Simulation summary

Within rev-vdW-DF2, CH3C(CH)CH(ads) on Mo(321) is found to have a shortest C-Mo distance (adsorbate C, surface Mo) of 2.21 angstrom, a d_max(C-H) within the adsorbate of 1.10 angstrom and a longest carbon-carbon bond length in the adsorbate of 1.51 angstrom.

Within rev-vdW-DF2//r2SCAN+rVV10, MoOCl4 on amorphous SiO2 with fluorine at 4.1 per nm² (coverage 0.69 per nm², reacted: split into MoOCl3 (on O) and Cl (on Si), 1 Mo-Cl bond opened) (remark: not checked against measurements; one small patch, and a learned potential made the glass; the surface is metastable, as it has a lower form; other products may be lower) is found to have a ΔE_ads, reactive, from the gas phase (exothermic < 0) of -0.80 eV.

Within B3LYP-D4/C-PCM with no outer waters, the aqueous species Al(C2H3O3)(H2O)4²⁺ (octahedral, singlet, ligand bound by 1 alcohol OH and 1 carboxyl O, protonated at coordinated alcohol O; ligand, in any protonation state: glycolate) is found to have a highest normal-mode frequency (harmonic) of 3799 1/cm.

a neutral Ca atom interacting with a neutral Fe atom in vacuum (lowest electronic state found, relative to the separated-atom limit) was studied in scalar-relativistic Hartree-Fock (remark: not checked against measurements), where its two-body interaction energy at 0.5 Å separation equals 997.2 eV, its two-body interaction energy at 0.6 Å separation equals 537.7 eV, its two-body interaction energy at 0.7 Å separation equals 293.9 eV, its two-body interaction energy at 0.8 Å separation equals 171.5 eV, its two-body interaction energy at 0.9 Å separation equals 106.3 eV and its two-body interaction energy at 1 Å separation equals 69.60 eV.

Within LAK + defect scattering theory, a C interstitial (C_i) in CoSi2 in Fm-3m (after kicking one cobalt atom out of its site) (remark: not checked against measurements; less reliable, as a host atom has left its site) is found to have a Δρ0/c in the dilute limit of 15.2 μΩ cm per at.%.

An As vacancy defect (Vac_As) in zinc-blende GaAs in F-43m (charge 0, spin 1/2, about Cs symmetry, nucleus: As with 4 Ga at 2.45 to 2.49 Å, 2.49 Å from the atom with the most spin) was studied in DD-PBE0 on HSE06 geometries (remark: this charge is never the stable one), where its arsenic-75 quadrupolar coupling constant CQ equals 24.3 MHz and its Voronoi spin population of the atom equals 0.050 electrons.

Within optB88-vdW//rev-vdW-DF2, N2 adsorbed on θ-CuAl2(001) with Al termination (remark: the same calculation in rev-vdW-DF2 missed its lab check; the surface itself rearranges) is found to have an adsorption energy (negative values indicate binding) of -0.61 eV and a formation energy w.r.t. NH3(g) + H2(g) of 0.93 eV.

Within ωB97M-V//r2SCAN+rVV10 with a CCSD(T) cluster correction, the etch step (*N)Si(OH)3 + H2O(g) → *NH + Si(OH)4(g) (H2O breaking the last Si-N back bond; once the site has reacted with 2 H2O) on β-Si3N4(0001) surface with 6.0 NH2 and 6.0 NH groups per nm² (periodic surface cell, 1.50 nm² in area) (remark: r2SCAN+rVV10 missed its lab check on barriers) is found to have an activation energy Ea, referenced to the adsorbed state of 1.84 eV, a transition state energy with respect to the separated reactants of 1.32 eV and a reverse barrier height referenced to the adsorbed products of 2.56 eV.

the fourth transition state in the aqueous cleavage of the Ge-O bond of GeCl2(OH)-OGeH3 (a cluster model of GeO2) by OH⁻ (3 further explicit waters, etchant at 1 mol/L, associative path; at this point: Ge-O breaks) was studied in B3LYP-D4/C-PCM, where its length of the Ge–O bond to the leaving group equals 2.806 angstrom and its abs(ν_imag) equals 69 1/cm.

Within r2SCAN-D4//ωB97X-D3(BJ), the gas-phase ion-pair formation e⁻ + YCp → Y⁺ + Cp⁻ + e⁻ (remark: not checked against measurements; a ground state's spin is unsure) is found to have a thermochemical threshold at 0 K of 8.16 eV.

the gas-phase reaction WCl2(OH)4 → WCl2(OH)3 + OH was studied in a collision-limit estimate on r2SCAN-D4//PBE0-D3(BJ) (remark: not checked against measurements), where its upper-limit estimate of log10(k∞ / s⁻¹) at T = 200 °C equals -17.5, its upper-limit estimate of log10(k∞ / s⁻¹) at T = 300 °C equals -11.3 and its upper-limit estimate of log10(k∞ / s⁻¹) at T = 400 °C equals -6.9.

grain-boundary Ti in fcc Cu, S11 (113)[1-10] symmetric tilt boundary (X_Cu substitutional at the GB, distance to GB plane 2.2 Å, one X atom per 0.85 nm²) was studied in DFT (r2SCAN) (remark: this method missed its lab check), where its segregation energy relative to a substitutional site in bulk Cu (negative = favorable segregation) equals -0.07 eV.

Within PBEsol + Boltzmann transport with a constant mean free path, Sn7Os3 in Im-3m (r²SCAN geometry) (remark: the same calculation in r2SCAN missed its lab check) is found to have an ordinary low-field Hall coefficient RH at 295 K (negative for electrons) of 11.1 ×10⁻¹⁰ m³/C.

Within rev-vdW-DF2, a 5-layer stack of MoS2 in AbA BaB AcA CaC AcA stacking (sites lettered from the bottom, anions in capitals) (remark: not checked against measurements) is found to have a lattice constant a (taken from the isolated layer and kept fixed) of 3.163 angstrom, an interlayer binding energy per interface of 22.74 meV/Å², a dipole potential step (upper vacuum relative to lower vacuum) of -63.4 mV and a 2D polarization Pz (+z upward, normal to the layers) of -0.561 pC/m.

A Zr atom (bonded to 4 I) of gaseous zirconium tetraiodide (ZrI4) (free gas-phase molecule) was studied in RPBE ΔSCF on r2SCAN+rVV10 geometries (remark: its lab check passed, but lacked some of these elements; less sure for a transition metal in a compound), where its Zr 3d5/2 core-level shift with respect to Zr bound to 4 Cl atoms in gaseous ZrCl4 equals -1.31 eV.

An O atom (bonded to 2 In and 1 Zn; 3.28 Å from the defect) at an O vacancy (charge +2; the missing O was bonded to 2 In and 1 Ga; nearest metals In at 2.1 Å, In at 2.3 Å, Ga at 2.7 Å, Ga at 3.3 Å and Ga at 3.9 Å) in amorphous InGaZnO4 of low density (4.75 g/cm³) was studied in DFT (r2SCAN) (remark: not checked against measurements; a learned potential made the glass; without the cell's charged background, about 0.2 eV higher per unit of positive charge; with the core hole its sign may differ), where its initial-state oxygen 1s core-electron binding energy minus its mean value in the film without defects equals 0.60 eV and its initial-state O 1s core-level binding energy shift relative to the same atom in the defect-free structure equals 0.27 eV.